Calculations on fluorite CoSi₂ Σ11 (113)[11̄0] STGB containing Ti substituted for Si (GB solute coverage = 1.07 atoms nm⁻²) with DFT (r2SCAN) (remark: not checked against measurements) yield an E_seg at the most stable site vs. the same site type in bulk CoSi₂ (negative if bound) of -0.61 eV.